Computed values

According to PBEsol, the band of the O-H stretch of OH bonded to Si (one mode per cell) at the reacting site before the step B-O-H* + HfCl4 → B-O-HfCl3* + HCl (earlier: BCl3 binds at O-H and loses Cl as HCl, then H2O replaces the grafted group's Cl with OH, releasing HCl (twice)) on low-cristobalite SiO2(101) (single-silanol coverage: 4.9 nm⁻²) (1.6 nm² cell) has a mean length of the stretching bonds of 0.976 Å.
At the PBEsol level, the band of the Si-H stretch of SiH bonded to three Si (one mode per cell) at the reacting site after the step GeH3CH3(g) → GeH2CH3* + H* (at the two atoms of one dimer (bare Si and bare Si)) on silicon (001) (clean, 2x1 reconstruction) (2.4 nm² cell) (remark: the product may have lower forms) shows a mean length of the stretching bonds of 1.508 Å.